DFT results

Within r²SCAN, tetragonal Nb<sub>5</sub>Ni<sub>4</sub>As<sub>4</sub> [I4/m] is found to have a heat of formation of -0.59 eV/atom.

Within r²SCAN, orthorhombic CsOsTeO<sub>6</sub> [Imma] is found to have a heat of formation of -1.34 eV/atom.